First-principles data

[optB88-vdW//rev-vdW-DF2] reaction Ru(cymene)(tmm)* → Ru(cymene)* + tmm* on Ru(0001) precovered with 7.5 CO per nm², 1.59 nm² cell, cymene: p-cymene, tmm: trimethylenemethane (remark: the same calculation in rev-vdW-DF2 missed its lab check on clean surfaces' barriers; the path may rise further; any barrier to entering the layer is left out; only an estimate, as no saddle converged): transition-state energy relative to the gas-phase reactant = -0.64 eV
[HSE06] β-Ga2O3 (C2/m), S on O's site next to S on O's site, in its lowest form at each charge (remark: the pair may not be bound; not checked against measurements): hydrostatic strain-induced shift in formation energy for charge state q = 0 at ΔV/V = -1.5% = 379 meV, hydrostatic strain-induced shift in formation energy for charge state q = 0 at ΔV/V = +1.5% = -368 meV, change in defect formation energy at -2% biaxial strain in the (001) plane for charge state 0 = 448 meV, change in defect formation energy at +2% biaxial strain in the (001) plane for charge state 0 = -421 meV, ΔE_f (q = 0) at -1% strain under uniaxial stress along [100] = 0 meV, ΔE_f (q = 0) at +1% strain under uniaxial stress along [100] = 0 meV
[r2SCAN] indium gallium oxide (amorphous, 1 In per 2 Ga), Ga atom (bonded to 5 O; 3.10 Å from the defect) at interstitial H (charge +1; as a hydroxyl; nearest metals Ga at 2.3 Å, In at 2.7 Å, Ga at 3.1 Å, In at 3.3 Å and Ga at 3.3 Å) (remark: such values missed their lab check; a learned potential made the glass): ⁷¹Ga quadrupole coupling C_Q (eQV_zz/h) = -21.6 MHz, EFG tensor asymmetry = 0.41
[r2SCAN] C-type Y2O3, Ge substitutional on Y paired with a Si substitutional on Y, Y site (6 × O, 2.25–2.33 Å), q = -2 (remark: such values missed their lab check): O 1s E_B(defective) − E_B(pristine) in the initial-state picture for an atom 1.5 Å from the defect centre = -0.20 eV, O 1s E_B(defective) − E_B(pristine) in the initial-state picture for an atom 2.0 Å from the defect centre = 0.43 eV, O 1s E_B(defective) − E_B(pristine) in the initial-state picture for an atom 2.1 Å from the defect centre = 0.49 eV, initial-state O 1s BE shift vs. pristine bulk (one atom at 3.1 Å from the defect center, lower-valued of 2 distinct environments there) = 0.05 eV, initial-state O 1s core-level shift (CLS, binding-energy scale) from pristine bulk for one atom in the shell 3.1 Å from the defect center, higher in value of the shell's 2 site classes = 0.13 eV, O 1s E_B(defective) − E_B(pristine) in the initial-state picture for an atom 3.4 Å from the defect centre = -1.10 eV
[rev-vdW-DF2] Hf_Si defect 5.0 Å beneath the Si/Ti-terminated (210) surface of TiSi, axis convention b < c < a: Hf z-coordinate relative to the top atoms of the clean slab (positive towards vacuum) = -4.66 angstrom, off-center displacement of Hf = 0.58 angstrom, closest hafnium–titanium contact distance = 2.59 angstrom, closest hafnium–silicon contact distance = 2.64 angstrom, Bader charge on Hf = 0.33 e, max. host atom displacement = 0.49 angstrom
[harmonic transition-state theory on optB88-vdW//rev-vdW-DF2] SiCl2OCH(CH3)2(a) → CH3CH(CH3)O(a) + SiCl2(a), Ti5Si3(0001), Si/Ti termination (remark: the same calculation in rev-vdW-DF2 missed its lab check on barriers; the program warned about an electronic state; the barrier may be too low, as DFT didn't follow the whole path): log10 of the forward rate coefficient in s⁻¹ at 200 °C = 3.7, log10 of the forward rate coefficient in s⁻¹ at 300 °C = 5.4, log10 of the forward rate coefficient in s⁻¹ at 400 °C = 6.5, log₁₀(k_−1/s⁻¹), reverse step, per site with θ = 1 for each reacting adsorbate, T = 300 °C = -4.9
[HSE06 ΔSCF on r2SCAN+rVV10 geometries] p(2×2) asymmetric-dimer reconstruction of clean Si(100), C atom (in C9H24HfN3; bonded to 3 H and N; one of 3 alike) of the adsorbed product of the step Hf(NEtMe)4 → Hf(NEtMe)3* + NEtMe*, adsorbed at a surface density of 0.85 × 10¹⁴ per cm² (remark: not checked against measurements; the product may have lower forms): C 1s binding-energy shift relative to gas-phase Hf(NEtMe)4 (C bonded to 3 H and N), averaged over 4 atoms of this kind = 0.17 eV
[BEEF-vdW on rev-vdW-DF2 geometries] bare Pt(111) surface, ordered monolayer of the phosphonic acid C11H25O4P (R-PO(OH)2 → RPO3H* + ½ H2, R = 11-hydroxyundecyl), coverage 5 molecules nm⁻², 1 per surface cell (remark: this kind of calculation missed its lab check; such changes were mostly too negative; includes a rearrangement of the surface): ΔΦ = -1.74 eV
[r2SCAN] amorphous 2:1:3 indium-gallium-zinc oxide, Zn atom (bonded to 4 O; 2.69 Å from the defect) at an O vacancy holding one H (charge -1; as H on metal; the missing O was bonded to 1 In, 1 Ga and 1 Zn; nearest metals Zn at 1.7 Å, Ga at 1.7 Å, In at 2.3 Å, In at 2.8 Å and Zn at 3.2 Å) (remark: not checked against measurements; a learned potential made the glass; it may ionize in a larger cell; metals trap two of the electrons, and in HSE06 such forms are almost never as stable as charge +1; without the cell's charged background, about 0.2 eV higher per unit of positive charge; with the core hole its sign may differ): initial-state Zn 1s core-level binding energy shift relative to the Zn average in the defect-free film = -0.17 eV, initial-state Zn 1s core-level binding energy shift relative to the same atom in the defect-free structure = -0.26 eV
[HSE06] HfSiO4 (I41/amd), Al on Si's site (remark: the carriers may be the host's own; a charge may not be stable; a further charge may be stable; not checked against measurements): highest stable charge state = 1 e
[PBE0-D3(BJ)//ωB97X-D3(BJ)] the gas-phase abstraction Co(acac)2 + CH3 → Co(CH3C(O)CHC(CH2)O)(acac) + CH4, acac: acetylacetonate (remark: the same calculation in ωB97M-V missed its lab check on activation energies): activation enthalpy at 298 K (from separated reactants, quintet path) = 22.7 kJ/mol
[r2SCAN+rVV10] Au_3 on Mo(110)-(2×1)-O (0.5 ML, threefold hollow sites), most stable configuration found, no reaction with the surface (remark: this method missed its lab check): E_b = [n E_adatom/slab − E_cluster/slab − (n − 1) E_slab]/n = 0.18 eV, energy required to detach a single atom from the cluster onto the bare surface as an isolated adatom = 0.35 eV, E/atom above the bulk metal = 0.30 eV, E_b = (E_slab + n E_atom − E_cluster/slab)/n = 3.52 eV
[r2SCAN+rVV10] wurtzite AlN with In on 8.33% of the cation sites and La on 8.33% of the cation sites, stress-free, one quasi-random Al40In4La4N48 cell, lowest unconstrained path found for polarization reversal in 48 formula units: volume per cation site (TS) = 23.59 Å3, c/a (TS) = 1.643, theoretical band gap (at the transition state) = 2.70 eV
[r2SCAN molecular dynamics] amorphous SiO2 carrying 2.1 Me3SiO and 2.1 OH per square nanometre, one impact of a neutral 50 eV Ar atom, normal incidence, impact parameters 1.65 Å to H (1.5 Å above the surface) and 0.92 Å to O (1.2 Å below), slab at 0 K, depth measured from the topmost host atom, positive inward (remark: the total energy wasn't well conserved; one trajectory, not a mean; a learned potential made the glass): net potential-energy increase ΔE_p after 26.2 fs = 7.26 eV, net potential-energy increase ΔE_p after 29.8 fs = 11.69 eV, net potential-energy increase ΔE_p after 73.1 fs = 19.73 eV, net potential-energy increase ΔE_p after 162.6 fs = 22.48 eV, net potential-energy increase ΔE_p after 278.9 fs = 19.30 eV, net potential-energy increase ΔE_p after 393.7 fs = 16.78 eV
[r2SCAN] O at the Σ9 (114)[1-10] symmetric tilt grain boundary in fcc Ir, substituting for Ir, 3.19 solute atoms per nm² (remark: a lower structure may exist): smallest distance between an oxygen atom and any iridium atom = 2.08 angstrom, Bader charge of the O solute = -0.92 e, grain boundary expansion relative to the clean boundary, measured along the boundary normal = -0.11 angstrom
[HSE06 ΔSCF] GeO2 on (110) germanium, O atom (bonded to 2 Ge at 1.74 to 1.77 Å with an angle of 132°; 3.3 Å from the defect's centre; 0.6 Å into the amorphous GeO2 from the interface) at a Ge dangling bond (backed by three Ge) (charge 0; spin moment 1 μB; 0.9 Å into the Ge from the interface) in a stack (remark: atoms' shifts narrowly missed their lab check; one small model of the interface; the mean of any spin-split line): ΔBE (O 1s, same atom, with defect minus without) = -0.04 eV
[ωB97M-V/C-PCM//B3LYP-D4] aqueous HF2⁻ etching of the ring Si–Si bond SiH(OH)-SiH2 in SiH(OH)(SiH2)5, a cluster model of a-Si, with 3 extra explicit water molecules and 1 M etchant, via an associative route (remark: this method missed its lab check): ΔG‡(25 °C, largest rise from reactants or any earlier minimum) = 51.4 kJ mol⁻¹, decadic logarithm of the Eyring–Polanyi rate per bond in s⁻¹ at 25 °C with etchant at 1 mol dm⁻³ = 3.8
[harmonic transition-state theory on RPBE//rev-vdW-DF2] CH3CH2CH3* → CH3CHCH3* + H*, Al/Cu-terminated η2-CuAl(001), axes b < c < a (remark: the reactant is unbound in this method, so this means little): log10 of the forward rate coefficient in s⁻¹ at 200 °C = -3.2, log10 of the forward rate coefficient in s⁻¹ at 300 °C = -0.6, log10 of the forward rate coefficient in s⁻¹ at 400 °C = 1.2
[PBEsol on r2SCAN geometries] tetragonal Ta (P42/mnm), interstitial Cr (Cr_i) diffusion (remark: not checked against measurements; activation energies built on it missed their lab check): migration energy along [001] = 1.25 eV, activation energy for migration in three dimensions = 1.40 eV
[RPBE on rescaled rev-vdW-DF2 geometries] Ta in place of one Si atom in the top plane of the Mo/Si-terminated tetragonal MoSi2(110) surface (remark: the same calculation in rev-vdW-DF2 missed its lab check on pure metals): substitution energy E_sub (Ta on the Si site, elemental solid reference states) = 0.44 eV, energy of the impurity at this site relative to the same kind of site 4.5 Å deep (negative means more stable here) = -1.70 eV
[HSE06] 3C-SiC (F-43m), Co substitutional on Si, total magnetic moment 0 μB for q = +1 and 1 μB for q = 0: mass-weighted displacement ΔQ between charge states +1 and 0 = 0.84 amu^½ Å, maximum atomic displacement between charge states +1 and 0 = 0.11 angstrom
[transition-state theory with Eckart tunneling on r2SCAN-D4//ωB97X-D3(BJ)] the gas-phase protolysis TaCp(CO)4 + HBr → TaBr(CO)4 + CpH (remark: the same calculation in ωB97M-V missed its lab check on rates): log₁₀ of the rate coefficient in cm³ molecule⁻¹ s⁻¹ at 100 °C in the high-pressure limit = -31.7, log₁₀ of the rate coefficient in cm³ molecule⁻¹ s⁻¹ at 200 °C in the high-pressure limit = -27.9, log₁₀ of the rate coefficient in cm³ molecule⁻¹ s⁻¹ at 300 °C in the high-pressure limit = -25.4, log₁₀ of the rate coefficient in cm³ molecule⁻¹ s⁻¹ at 400 °C in the high-pressure limit = -23.7
[r2SCAN+rVV10 on rescaled rev-vdW-DF2 geometries] atomic Cl on the N-terminated ε-TaN(10-11) surface, 1.2 Cl/nm², most stable site (remark: the same calculation in rev-vdW-DF2 missed its lab check on pure metals): ΔE_ads(Cl) referenced to HCl(g) − ½ H2(g), exothermic negative = -2.63 eV
[RPBE on r2SCAN+rVV10 geometries] one Ti atom adsorbed on 4% biaxially tensile-strained free-standing pristine monolayer 1H-MoS2 (remark: not checked against measurements; may not be converged; assumes that the spin changes freely): through-sheet diffusion barrier from the deepest site = 1.02 eV
[r2SCAN with HSE06 band edges] orthorhombic Si2CN4 (Aea2), Bi substitutional on Si (remark: a charge may not be stable; a further charge may be stable; the carriers may be the host's own; this method missed its lab check): lower limit of the stable charge states = -3 e
[r2SCAN+rVV10] bare Si0.5Ge0.5(100), with buckled dimers (p(2×2)), Al atom (bonded to 3 Cl, and to Ge of the surface) of intact adsorbed AlCl3, coverage 0.82 per nm² (remark: one random arrangement of the alloy): minimum bond distance r_min(Al–Cl) = 2.09 angstrom, max. Al-Cl bond distance = 2.36 angstrom, length of the Al-Ge bond to the substrate = 2.47 angstrom, height relative to the topmost heavy atom of the surface before adsorption = 1.7 angstrom
[LDA on r2SCAN+rVV10 geometries] a free-standing (110) film of 4 cation layers cut from α-PbO2-type (Pbcn) TiO2, indexed on a 4.5 × 5.5 × 4.9 Å cell, with 2 HF taken up on each face per 35 Å² cell (remark: not checked against measurements; sensitive to the arrangement of H): absolute vacuum-level difference between the two surfaces = 0.00 eV
[optB88-vdW on rev-vdW-DF2 geometries] bare RuAl(110), ordered monolayer of the phosphonic acid C6H2F5O3P (R-PO(OH)2 → RPO3H* + ½ H2, R = pentafluorophenyl), 3.19 molecules per nm², 2 per cell (remark: not checked against measurements; r2SCAN+rVV10's magnetism here may be an artefact; noisy by about 0.05 eV): work function of the bare surface = 4.92 eV
[r2SCAN with HSE06 band edges] InAl3As4 (P-43m), interstitial Fe, an ordered alloy (remark: a lower state may be missing): highest stable charge state = 2 e, lower limit of the stable charge states = 0.00 e
[ωB97M-V//ωB97X-D3(BJ)] the gas-phase dissociative ionization e⁻ + Al(OH)(Me-amd)2 → Al(Me-amd)2⁺ + OH + 2 e⁻, Me-amd: N,N'-dimethylacetamidinato (remark: not checked against measurements): 0 K thermochemical threshold energy = 9.21 eV
[DD-PBE0 on HSE06 geometries] cubic GaP, Mg substitutional on Ga paired with a vacancy on the P sublattice, q = -3, S = 1/2, approximate Cs symmetry: total spin population on the Ga atoms = 0.54 electrons, total spin population on the Mg atoms = 0.07 electrons, total spin population on the P atoms = 0.40 electrons
[r2SCAN+rVV10] polar orthorhombic (Pca21) HfO2 with Be on 3.12% of the cation sites and compensating vacancies on 1.56% of the O sites, (111) film at +2% biaxial strain, one quasi-random Hf31BeO63 cell, uniform polarization reversal with the polar and spacer layers swapping roles (remark: not checked against measurements): energy offset of the reversed-polarization state from the starting state, without dopant migration = 0.7 meV per formula unit, spontaneous polarisation along c, taken as half the switched charge = 41.4 μC cm⁻², P_s (⊥ film plane) = 23.6 μC cm⁻²